DFT results

Si$_{3}$C$_{2}$ (R3m) / r2SCAN+rVV10 / volume: 11.6 Å³ per atom
CsK$_{8}$Br (I4/mmm) / optB86b-vdW / volume: 66.1 Å³ per atom
Te$_{3}$Se (P3m1) / r2SCAN+rVV10 / volume: 30.9 Å³ per atom
Sn5As2Te2 (P-3m1) / r2SCAN+rVV10 / volume: 27.9 Å³ per atom
Ga$_{2}$AlAs$_{3}$ (C2) / HSEsol / volume: 22.4 Å³ per atom
CsNi2Te2 (I4/mmm) / DFT-r2SCAN / volume: 27.1 Å³ per atom
TiMo$_{3}$N$_{4}$ (P$\bar{6}$m2) / DFT-HSE06 / volume: 9.7 Å³ per atom
AlB2-type BaGa$_{2}$ / DFT-r2SCAN / volume: 28.9 Å³ per atom